Calculated properties

Within r²SCAN+rVV10, AgZnGaTe3 (C2221) is found to have a ρ of 5.89 g/cm^3, a signed distance to the hull of all other phases (positive above) of 8 meV per atom and a cohesive energy per atom of 2.94 eV per atom.